AlSb on GaSb at −2.25% strain, cation first; DFT (PBEsol); size of the barrier's strain: 2.98 %
cation-first AlSb/GaSb at +0% strain with Ge–Ge pairs; DFT (PBEsol); size of the barrier's strain: 0.747 %
cation-first AlSb/AlGa3Sb4 interface with AlGa3Sb4 under −0.6% strain; DFT (PBEsol); size of the barrier's strain: 1.16 %
MgZn3Se4 on Ga3InAs4 at +0.9% strain, cation first; DFT (PBEsol); size of the barrier's strain: 1.92 %
CdS on Ga3InAs4 at +0% strain, anion first, with Ga–Se pairs; DFT (PBEsol); size of the barrier's strain: 0.983 %
Si3Ge on Si at +1% strain; DFT (PBEsol); size of the barrier's strain: 0.108 %
cation-first MgCdTe2/In2AsSb interface with In2AsSb under +0% strain; DFT (PBEsol); size of the barrier's strain: 2.50 %
cation-first Al4AsSb3/GaInAs2 interface with GaInAs2 under +1% strain; DFT (PBEsol); size of the barrier's strain: 1.74 %
cation-first AlGaPAs/Ga4PAs3 interface with Ga4PAs3 under +0% strain; DFT (PBEsol); size of the barrier's strain: 0.787 %
AlGaAs2 on Ga4As3Sb at +0% strain, cation first; DFT (PBEsol); size of the barrier's strain: 1.86 %
anion-first junction between In4PAs3 and underlying AlGa3Sb4 held at +0.6% strain; DFT (PBEsol); size of the barrier's strain: 2.08 %
cation-first GaIn3P4/InAs interface with InAs under +0% strain; DFT (PBEsol); size of the barrier's strain: 5.53 %
cation-first AlSb/Ga3InAs4 interface with Ga3InAs4 under +0% strain; DFT (PBEsol); size of the barrier's strain: 6.35 %
cation-first GaIn3As4/Ga2AsSb interface with Ga2AsSb under +0.5% strain; DFT (PBEsol); size of the barrier's strain: 1.08 %
AlGaPAs on SiGe3 at −1.2% strain, cation first, with As–Zn pairs; DFT (PBEsol); size of the barrier's strain: 0.241 %
cation-first Al4AsSb3/In2PAs interface with In2PAs under +0.9% strain; DFT (PBEsol); size of the barrier's strain: 0.0150 %
InP on GaIn3As4 at +0% strain, cation first; DFT (PBEsol); size of the barrier's strain: 1.74 %
anion-first junction between Ga3InPAs3 and underlying GaAs held at +0% strain; DFT (PBEsol); size of the barrier's strain: 0.911 %
cation-first Al2Ga2AsSb3/Ga3InP2As2 interface with Ga3InP2As2 under +1% strain; DFT (PBEsol); size of the barrier's strain: 5.05 %
cation-first AlInAs2/Ga3InAs4 at −1% strain with Si–Si pairs; DFT (PBEsol); size of the barrier's strain: 2.92 %